## AlIn4NAs3Sb (No. 8)
r2SCAN results
remark: doubtful: the cell and its end members may not have kept one structure
energy of mixing from Al5NAs3Sb and In5NAs3Sb in the Cm structure: 42.47 meV/atom